Ag1 Ca2 F8 Ga1 (space group Cmmm, No. 65)
functional: r2SCAN
energy above hull: 51 meV/atom
cohesive energy: 4.66 eV/atom
density: 3.87 g/cm³

half-Heusler FeZrTe
functional: r2SCAN
gap slope with pressure: 9.7 meV/GPa
calculated gap slope with log volume: -1.43 eV
calculated least direct gap slope with log volume: -2.90 eV
hydrostatic bulk modulus: 147 GPa